Formula	Space group	Method	Result
Co2 Rh1 Sc6	Immm, No. 71	DFT (r2SCAN)	nearest neighbours (Co–Co) 2.10 Å; nearest neighbours (Sc–Co) 2.51 Å; nearest neighbours (Sc–Rh) 2.69 Å
Pd2 Sc1 Si2	I4/mmm, No. 139	DFT (r2SCAN)	interband ε2 (3 eV) 11; interband ε2 (5 eV) 8.4
Cr2MnC	Cmcm	DFT (r2SCAN)	states at the Fermi level per eV per atom of its element (Cr 3d) 1.19; states at the Fermi level per eV per atom of its element (Mn 3d) 0.42; states at the Fermi level per eV per atom of its element (C 2p) 0.090
BaPt4Ge12	Im-3	DFT (r2SCAN)	permittivity at 633 nm (ε1) -0.35; permittivity at 633 nm (ε2) 12
Fe1 In1 O1	P4/mmm, No. 123	hybrid DFT (HSE06)	calculated band gap 0.00 eV
Yb2Pt	Pnma	DFT (r2SCAN)	electrons per atom (filled shells, Yb 5d) 1.6; band centre from the Fermi level (filled shells, Yb 5d) -2.62 eV; electrons per atom (filled shells, Yb 4f) 13.7; band centre from the Fermi level (filled shells, Yb 4f) -0.32 eV; electrons per atom (filled shells, Pt 5d) 9.0; band centre from the Fermi level (filled shells, Pt 5d) -3.49 eV
B2 Ca1 O6 Sc1	R-3, No. 148	DFT (r2SCAN)	field gradient Vzz (Ca) -1.67 ×10²¹ V/m²; field gradient's asymmetry (Ca) 0.00; quadrupole coupling size (Ca) 1.65 MHz; highest NQR line (Ca) 0.353 MHz; field gradient Vzz (Sc) -1.60 ×10²¹ V/m²; field gradient's asymmetry (Sc) 0.00
Eu3 Pb13 Rh4	Pm-3n, No. 223	DFT (r2SCAN)	formation energy -0.38 eV per atom
Ge2 Ho1 Pd2	I4/mmm, No. 139	DFT (r2SCAN)	mean Bader basin volume (Ho) 16.8 Å³; mean Bader basin volume (Pd) 18.8 Å³; mean Bader basin volume (Ge) 17.7 Å³
Ca2MgIr2Al	Ibam	DFT (r2SCAN)	electrons per atom (filled shells, Ir 5d) 8.7; band centre from the Fermi level (filled shells, Ir 5d) -2.03 eV; electrons per atom (filled shells, Al 3p) 2.2; band centre from the Fermi level (filled shells, Al 3p) -3.77 eV
Cr3Pt5	Cmmm	DFT (r2SCAN)	calculated band gap 0.00 eV
Cr1 La1 Si2	Cmcm, No. 63	DFT (r2SCAN)	volume 19.8 Å³ per atom
S5 Tl5 U1	C2/m, No. 12	r2SCAN+rVV10	distance to the next valence band of its spin 0.02 eV
Cr1 Ga2 Sc6	P-62m, No. 189	DFT (r2SCAN)	mean Bader charge (Sc) 1.23 e; mean Bader charge (Cr) -2.85 e; mean Bader charge (Ga) -2.26 e
C₇H₁₃ClN₂O	P-1, No. 2	r2SCAN+rVV10	mean Bader charge (C) 0.19 e; mean Bader charge (H) 0.15 e; mean Bader charge (O) -0.81 e; mean Bader charge (N) -0.88 e; mean Bader charge (Cl) -0.75 e
Ba3 O7 U2	C2, No. 5	r2SCAN+U	electron density of states mass 0.91 m_e; effective density of conduction states at 300 K 2.2e+19 per cm³; distance to the next conduction band of its spin 0.01 eV; distance to the conduction bottom of the other spin 0.02 eV; hole mass 2.8 m_e; hole density of states mass 2.4 m_e
Fe1 O6 Sc2 Ti1	P1, No. 1	r2SCAN+U	electrons per atom (filled shells, O 2p) 5.0; band centre from the valence band top (filled shells, O 2p) -3.87 eV
Au1 Rh1 S2	R-3m, No. 166	DFT (r2SCAN)	distance to the next valence band 0.00 eV
Ba1 Ca1 K2 Sb2	Pmc2₁, No. 26	r2SCAN+rVV10	mean Bader charge (K) 0.73 e; mean Bader charge (Ba) 1.26 e; mean Bader charge (Ca) 1.36 e; mean Bader charge (Sb) -2.04 e
As4 Ge1 Sr3	Pnma, No. 62	r2SCAN+rVV10	mean Bader basin volume (Sr) 20.5 Å³; mean Bader basin volume (Ge) 18.5 Å³; mean Bader basin volume (As) 34.4 Å³
B2 Fe1 Hf1	Pnma, No. 62	DFT (r2SCAN)	states at Fermi level with spin-orbit coupling 0.29 per eV per atom; cohesive energy with spin-orbit coupling 6.40 eV/atom
MnScInTe3	P21/m	r2SCAN+rVV10	field gradient Vzz (Mn) 0.71 ×10²¹ V/m²; field gradient's asymmetry (Mn) 0.93; quadrupole coupling size (Mn) 5.69 MHz; highest NQR line (Mn) 1.52 MHz; field gradient Vzz (Sc) 0.57 ×10²¹ V/m²; field gradient's asymmetry (Sc) 0.53
C₆H₅ClN₂O₂	P-1, No. 2	r2SCAN+rVV10	hole mass (at 18° from [111]) 10 m_e; hole mass (at 16° from [10−1]) 14 m_e; hole mass (at 11° from the normal to the ac plane) 15 m_e
C₄H₆CdClN₂O₄P	P-1, No. 2	hybrid DFT (HSE06)	calculated least direct gap 4.26 eV; calculated band gap with spin-orbit coupling 4.22 eV